In3Ga5Se8, sheet, +1% biaxial strain in its plane / LDA / strain energy E$_s$: 1.562 meV per atom / average in-plane stress (tensile positive): 0.862 N/m
monoclinic ordered ZrSe$_{1.5}$S$_{0.5}$ in Cm, (100) in-plane biaxial strain of +1% / GFN1-xTB (tight binding) (remark: doubtful: it relaxed to a cell whose proportions differ from the given one's by over 8%) / strain energy E$_s$: 1.439 meV per atom / mean biaxial stress (tension positive): 0.946 GPa
monoclinic ordered Si$_{0.375}$Ge$_{0.625}$ in Pm, (010) in-plane biaxial strain of -1% / Tersoff (force field) / strain energy E$_s$: 2.542 meV per atom / mean biaxial stress (tension positive): -1.912 GPa
trigonal Al$_3$P$_2$As in P3m1, uniaxial [0001] strain of +1% / GGA-PBE / strain energy E$_s$: 0.919 meV per atom / uniaxial tensile stress (negative in compression): 1.368 GPa
C, sheet, in-plane uniaxial ε = -1%, ⊥ shortest lattice translation / LDA (remark: doubtful: the k-mesh, or the interpolation on it, may be too coarse) / strain energy E$_s$: 2.168 meV per atom / in-plane uniaxial stress (+ tensile, − compressive): -3.114 N/m
orthorhombic SbSeI in Pnma, (100) in-plane biaxial strain of -2.4% / PBE+D3(BJ) / strain energy E$_s$: 6.500 meV per atom / mean biaxial stress (tension positive): -1.488 GPa
monoclinic ZrTiV$_2$Co$_4$Si$_4$ in Pm, (001) in-plane biaxial strain of +2% / PET-OMat-S (machine-learned potential) / strain energy E$_s$: 8.918 meV per atom / mean biaxial stress (tension positive): 5.386 GPa
Co2HfSi2 in I4/mmm, +2.4% biaxial strain in the (001) plane / PET-OMat-S (machine-learned potential) / strain energy E$_s$: 15.09 meV per atom / mean biaxial stress (tension positive): 7.098 GPa
tetragonal Sr$_2$ScNbO$_6$ in I4/m, uniaxial [100] strain of +3% / LAK / strain energy E$_s$: 7.663 meV per atom / uniaxial tensile stress (negative in compression): 6.314 GPa
orthorhombic SnTe in Cmcm, uniaxial [100] strain of -0.5% / rev-vdW-DF2 / strain energy E$_s$: 0.107 meV per atom / uniaxial tensile stress (negative in compression): -0.219 GPa
tetragonal ordered Ta$_{0.5}$Nb$_{0.5}$Ru$_3$ in P4/mmm, sheared by +3.6% between the [001] and [110] axes / PET-OMAD-S (machine-learned potential) / strain energy E$_s$: 9.377 meV per atom / shear stress τ: 5.838 GPa
monoclinic Hf$_4$ZnSn in C2/m, (001) in-plane biaxial strain of -1.5% / PET-OMat-S (machine-learned potential) / strain energy E$_s$: 5.178 meV per atom / mean biaxial stress (tension positive): -2.459 GPa